[BEEF-vdW on rescaled rev-vdW-DF2 geometries] B in place of one Si atom in the top plane of the Co/Si-terminated CoSi(100) surface (remark: the same calculation in rev-vdW-DF2 missed its lab check on pure metals; the clean slab may be magnetic): substitutional impurity formation energy (μ_B set by gaseous BH3 minus 3/2 H2, μ_Si by bulk solid Si) = 0.44 eV
[r2SCAN+rVV10 on rescaled rev-vdW-DF2 geometries] Ru in place of one Ni atom 0.2 Å below the Al/Ni-terminated NiAl(110) surface (remark: the same calculation in rev-vdW-DF2 missed its lab check on pure metals): Ru-for-Ni substitutional energy E_subst (reference states: pure solid Ru, pure ferromagnetic solid Ni) = 0.09 eV, impurity segregation energy, E(this site) − E(same site type 4.2 Å deep) = 0.19 eV
[r2SCAN+rVV10 on rescaled rev-vdW-DF2 geometries] single As dopant replacing a host atom 2.5 Å under the Mo(111) surface (remark: the same calculation in rev-vdW-DF2 missed its lab check on pure metals): substitutional impurity formation energy (μ_As set by gaseous AsH3 minus 3/2 H2, μ_Mo by bulk solid Mo) = 0.26 eV, impurity segregation energy, E(this site) − E(same site type 5.2 Å deep) = 0.21 eV
[rev-vdW-DF2] single O_Si defect 5.3 Å beneath the Si-terminated ZrSi2(021) surface, axes c < a < b, O relaxes off the site (remark: this method missed its lab check on pure metals): substitution energy ΔE_sub (O reservoir: H2O gas minus H2, Si reservoir: solid Si) = 1.89 eV
[r2SCAN+rVV10 on rescaled rev-vdW-DF2 geometries] substitutional Hf at the Si site 4.2 Å below the Ru/Si-terminated CsCl-type RuSi(110) surface (remark: the same calculation in rev-vdW-DF2 missed its lab check on pure metals): substitution energy of Hf for Si relative to bulk Hf and bulk Si = -0.45 eV
[r2SCAN+rVV10 on rescaled rev-vdW-DF2 geometries] single C-for-Co substitution 3.8 Å under the terminating Si plane of CoSi2(111) (remark: the same calculation in rev-vdW-DF2 missed its lab check on pure metals; the thin clean slab is slightly more stable with its upper planes slid): substitution energy with C referenced to gas-phase CH4 minus 2 H2 and Co to ferromagnetic bulk Co = 4.30 eV
[RPBE on rescaled rev-vdW-DF2 geometries] W in place of one Al atom in the top plane of the Al/Ru-terminated RuAl(110) surface (remark: the same calculation in rev-vdW-DF2 missed its lab check on pure metals): substitution energy of W for Al relative to bulk W and bulk Al = 0.95 eV, impurity segregation energy, E(this site) − E(same site type 4.2 Å deep) = 0.67 eV
[r2SCAN+rVV10 on rescaled rev-vdW-DF2 geometries] single Hf dopant replacing a host atom 1.9 Å under the Pd(100) surface (remark: the same calculation in rev-vdW-DF2 missed its lab check on pure metals): substitution energy of Hf for Pd relative to bulk Hf and bulk Pd = -4.57 eV, impurity segregation energy, E(this site) − E(same site type 3.9 Å deep) = -0.26 eV